## tetragonal calcium tungsten oxide
r2SCAN meta-GGA results
averaged Ca self-IFC: 107 N/m
averaged W self-IFC: 993 N/m
averaged O self-IFC: 271 N/m

## Mn2TeS6 in C2/m
r²SCAN+rVV10 results
averaged Mn self-IFC: 193 N/m
averaged Te self-IFC: 158 N/m
averaged S self-IFC: 114 N/m

## bismuth nickel aluminum oxide (Bi2NiAlO6) in R3
r²SCAN+U results
averaged Bi self-IFC: 196 N/m
averaged Ni self-IFC: 194 N/m
averaged Al self-IFC: 259 N/m
averaged O self-IFC: 164 N/m

## iron cobalt germanide (Fe2Co3Ge) in P-3m1
r2SCAN meta-GGA results
averaged Fe self-IFC: 184 N/m
averaged Co self-IFC: 176 N/m
averaged Ge self-IFC: 166 N/m

## calcium iridium oxide (Ca4IrO6) in R-3c
r2SCAN meta-GGA results
averaged Ca self-IFC: 123 N/m
averaged Ir self-IFC: 649 N/m
averaged O self-IFC: 159 N/m

## Ca3Mo2O7 in Cc
r²SCAN+U results
averaged Ca self-IFC: 128 N/m
averaged Mo self-IFC: 437 N/m
averaged O self-IFC: 182 N/m

## strontium ruthenium oxide (Sr4RuO6) in R-3c
r2SCAN meta-GGA results
averaged Sr self-IFC: 130 N/m
averaged Ru self-IFC: 475 N/m
averaged O self-IFC: 138 N/m

## SrCF in C2/m
r2SCAN meta-GGA results
averaged Sr self-IFC: 111 N/m
averaged C self-IFC: 479 N/m
averaged F self-IFC: 67 N/m

## lithium iodate in P42/n
r2SCAN meta-GGA results
averaged Li self-IFC: 72 N/m
averaged I self-IFC: 650 N/m
averaged O self-IFC: 229 N/m

## aluminium oxychloride in Pmmn
r²SCAN+rVV10 results
averaged Al self-IFC: 283 N/m
averaged O self-IFC: 286 N/m
averaged Cl self-IFC: 119 N/m

## Fe6GeSi in P4/mmm
r2SCAN meta-GGA results
averaged Fe self-IFC: 160 N/m
averaged Ge self-IFC: 157 N/m
averaged Si self-IFC: 143 N/m

## Ag2PtF6 in R-3
r²SCAN+rVV10 results
averaged Ag self-IFC: 53 N/m
averaged Pt self-IFC: 848 N/m
averaged F self-IFC: 148 N/m

## MnSe2O5 in Pbcn
r²SCAN+U results
averaged Mn self-IFC: 131 N/m
averaged Se self-IFC: 508 N/m
averaged O self-IFC: 217 N/m

## Y(SeO3)F in P21/m
r2SCAN meta-GGA results
averaged Y self-IFC: 244 N/m
averaged Se self-IFC: 565 N/m
averaged O self-IFC: 237 N/m
averaged F self-IFC: 89 N/m

## holmium sesquiselenide in Fddd
r²SCAN+rVV10 results
averaged Ho self-IFC: 129 N/m
averaged Se self-IFC: 103 N/m

## Pr2MgNi2 in P4/mbm
r2SCAN meta-GGA results
averaged Pr self-IFC: 79 N/m
averaged Mg self-IFC: 54 N/m
averaged Ni self-IFC: 43 N/m